DFT results

- Hf4SnAsN2 (P-6m2), neutral vacant N site, 32-atom supercell, elemental reference states: PET-OMat-S (machine-learned potential) ΔE_f 3.59 eV
- ZnAl4O7 (C2/c), neutral vacant O site (site 1 of 4), 48-atom supercell, elemental reference states: DFT (PBEsol) ΔE_f 6.38 eV
- Cd5Zn3Se6Te2 (R3m), neutral Te interstitial, 48-atom supercell, elemental reference states: r2SCAN meta-GGA ΔE_f 1.61 eV
- Ca2PdCuP2 (P-6m2), neutral Ca vacancy, 24-atom cell, from the pure elements: SevenNet-0 (machine-learned potential) ΔE_f 3.15 eV
- LiCd2GaS4 (I-42m), neutral vacant Cd site, 32-atom supercell, elemental reference states: PET-OMat-S (machine-learned potential) ΔE_f 3.96 eV
- Hf2TiTaN (P4/mmm), neutral vacant Ta site, 40-atom supercell, elemental reference states: HSE06 hybrid DFT (remark: doubtful: it includes the strain energy of another functional's geometry) ΔE_f 1.85 eV
- PdTe2O5 (C2/c), neutral O interstitial, 32-atom cell, from the pure elements: SevenNet-l3i5 (machine-learned potential) ΔE_f 0.50 eV
- Ir7In (Fm-3m), neutral vacant In site, in the indium-rich limit, using a cell of 32 atoms: SG4 (remark: doubtful) ΔE_f 1.57 eV